First-principles data

According to rev-vdW-DF2, the reaction CHCHCHCHCCHO* + O* → CCHCHCHCCHO* + OH* on the Ir(211) surface (remark: this method missed its lab check; a much lower path may exist) has an activation energy relative to the separately adsorbed reactants of 2.43 eV.

At the RPBE//rev-vdW-DF2 level, the reaction Mo((CH3)3CN)2Cl2* + Zn* → Mo((CH3)3CN)2Cl* + ZnCl* on Mo(110) (remark: the top lies below the separated reactants or products) shows an activation energy relative to the separately adsorbed reactants of 0.39 eV.

At the r²SCAN+rVV10//rev-vdW-DF2 level, the reaction Ru(EtCp)2* + O* → Ru(cyclo[C(CH2CH2)CHCHCHCH])(EtCp)* + OH* on Ru(10-11) (remark: the same calculation in rev-vdW-DF2 missed its lab check) shows an activation energy relative to the separately adsorbed reactants of 1.57 eV.

According to rev-vdW-DF2, the reaction CH3CH2OH* + Cl* → CH3CH2O* + HCl* on Rh(111) (remark: this method missed its lab check; a lower path, on which other bonds change too, may exist) has an activation energy relative to the separately adsorbed reactants of 1.74 eV.